DFT results

r²SCAN predicts that sulfur at the phosphorus position in Fe2 Ge1 P1 Y1 [I4mm, no. 107] (1 of 5 replaced) has a lattice constant a of 3.889 Å, a lattice constant c of 9.701 Å, a mean distance from the doped site to its 4 nearest neighbours of 2.148 Å and a change in volume per atom of -0.100 %. HSE06 predicts that the Al2 In3 Sb5 (11-20) surface [R3m, no. 160] (film thickness 4.5 Å) has an electron affinity of 3.6 eV. HISS predicts that the (110) surface of Li2O [P42/mnm] (12.1 Å film) has an electron affinity of 0.7 eV. rVV10 gives a neutral selenium-on-lead antisite in a sheet of Pb1 Se2 Sn1 (36-atom supercell) (remark: doubtful) an ionization potential of 5.7 eV. HSE06 predicts that the Cd3 Hg2 S1 Te4 (010) surface [P1, no. 1] (film thickness 6.7 Å) has a mean distance to the nearest neighbour of 2.682 Å, a distance between the film's outermost nuclei of 5.095 Å and a shortest distance between two atoms of 2.477 Å. PBEsol predicts that the (110) surface of KTlSe3 [Cmc21] (6.0 Å film) has an electron affinity of 3.1 eV. BEEF-vdW predicts that Ce2 H1 Li1 O3 [Immm, no. 71] has a density of states within about 0.2 eV of the Fermi level of 1.196 states/eV per atom, a spin polarisation near the Fermi level of 91.80 % and a largest spin moment on one atom of 0.888 μB. HSE06 predicts that a neutral Ca vacancy in CaPdRuGe2 [I-4m2] (25-atom cell) has a density of states within about 0.4 eV of the Fermi level of 0.309 states/eV per atom. MACE-MPA-0 (machine-learned potential) gives Cu2 Ni1 Pd3 Sn2 [Pmmm, no. 47] a volume of 15 Å³ per atom. LDA gives alpha-molybdenum diboride [P6/mmm, no. 191] a density of states within about 0.4 eV of the Fermi level of 0.501 states/eV per atom. PET-OMat-S (machine-learned potential) predicts that a neutral Rh vacancy (next to 2 Pt and 10 Rh) in Rh5Pt [P-62m] (36-atom cell, Rh-rich) has a defect formation energy of 1.3 eV. r²SCAN predicts that Sr2AgPd3Al4 [P-4m2] has a density of states within about 0.4 eV of the Fermi level of 0.484 states/eV per atom. r2SCAN+rVV10 predicts that Cu1 Ni1 Si2 Y1 [I-4m2, no. 119] has a density of states within about 0.4 eV of the Fermi level of 0.392 states/eV per atom. PBEsol predicts that Ag1 Be1 Na1 Se4 Sn1 [I-4, no. 82] has a volume of 25 Å³ per atom. AM05 predicts that tin at the gallium position (site 2 of 6) in Ga6 P5 Sb1 [P3m1, no. 156] (1 of 24 replaced) (remark: doubtful) has a net spin moment of the cell of 0.415 μB and a largest spin moment on one atom of 0.042 μB. SevenNet-l3i5 (machine-learned potential) gives the (001) surface of Cs2CaF4 [I4/mmm] (7.4 Å film) a surface energy of 0.1 J/m². r²SCAN gives Co4 Mn2 Pt3 [C2/m, no. 12] (remark: doubtful: it relaxed to a cell whose proportions differ from the given one's by over 8%) a net moment of 1.8 μB per atom. mTASK predicts that the Ba1 In3 Mg1 (100) surface [I-4m2, no. 119] (film thickness 7.2 Å) has a density of states within about 0.2 eV of the Fermi level of 0.651 states/eV per atom. PET-OMAD-S (machine-learned potential) predicts that SrPdCuGe2 [I-4m2] (remark: without LO-TO splitting) has a top optical phonon of 214 cm⁻¹. r2SCAN+D3(BJ)-ATM predicts that a neutral yttrium vacancy (site 2 of 2) in In1 N8 Sc5 Y2 [P4/mmm, no. 123] (32-atom supercell) has a theoretical widest gap near the Fermi level of 1.101 eV and a theoretical gap between filled and empty levels of 0.000 eV. AM05 predicts that Co substituting for Pd in PdNi4AlP [P4/mmm] (1 in 4) (remark: doubtful: the average over energy may be far from the value at the Fermi level itself, and can even change the other way) has a density of states within about 0.4 eV of the Fermi level of 0.467 states/eV per atom. MS1 gives Ag3 Ca4 Ge1 [R-3m, no. 166] a density of states within about 0.4 eV of the Fermi level of 0.418 states/eV per atom. HSE06+D3 predicts that a nanosheet of I4 In1 Li1 O12 [P-1, no. 2] (1-layer-thick film) has a mean distance to the nearest neighbour of 1.827 Å, a height between the outermost atoms of 6.991 Å, a lattice constant a of 4.829 Å and a lattice constant b of 6.460 Å. PBEsol gives the Pt1 Rh4 Ta5 (101) surface [P4/mmm, no. 123] (film thickness 8.4 Å) a surface energy of 2.9 J/m². BEEF-vdW gives Ir4 Ru1 Sc6 [Immm, no. 71] a volume of 18 Å³ per atom. HSE06 predicts that Ge substituting for Sb in Y2Sc2CSb2 [I4/mmm] (1 in 10) has a density of states within about 0.4 eV of the Fermi level of 0.604 states/eV per atom. PBEsol gives AgAlSSe [Cc] a transverse speed of sound in a polycrystal of 2.062 km/s and an elastic Debye temperature of 245.8 K. HSE06 predicts that TiNb5Mo6 [Immm] (remark: doubtful: it includes the strain energy of another functional's geometry) has an energy of formation of -0.1 eV per atom. r2SCAN+SOC gives Nb substituting for Ti in TiMoSi [P31m] (1 in 9) a density of states within about 0.4 eV of the Fermi level of 0.766 states/eV per atom. r²SCAN predicts that Ca5 Ga1 Zn4 [P4/mmm, no. 123] has a volume of 24 Å³ per atom. rev-vdW-DF2 gives a neutral W vacancy (site 1 of 3) in VW3Se8 [Pmm2] (24-atom cell, from the pure elements) a defect formation energy of 3.3 eV. rev-vdW-DF2 gives Pt2 Se5 Te3 Zr2 [Pm, no. 6] a volume of 25 Å³ per atom.